r2SCAN+SOC run on Hf2PdCu2(101) surface in P4/mbm, tetragonal, 12.3 Å slab (remark: doubtful: it includes the strain energy of another functional's geometry) finished: γ_surf = 2.00 J/m2
SG4 run on Rb2CdO2(001) surface in Pbcn, orthorhombic, 9.4 Å slab (remark: doubtful: it includes the strain energy of another functional's geometry) finished: γ_surf = 0.33 J/m2
HSEsol run on SrNiSi(110) surface in P213, cubic, 8.8 Å slab (remark: doubtful: it includes the strain energy of another functional's geometry) finished: γ_surf = 1.12 J/m2
DFT (r2SCAN) run on ordered ZrSb0.5As0.25P0.25(11-20) surface in P-3m1, trigonal, 7.7 Å slab (remark: doubtful: it includes the strain energy of another functional's geometry) finished: γ_surf = 1.52 J/m2